Simulation summary

formula & method & remark & ionization potential [eV] \\
\hline
pyrochlore Tm$_2$Ge$_2$O$_7$ (110) & r²SCAN & 4f levels left out & 6.18 \\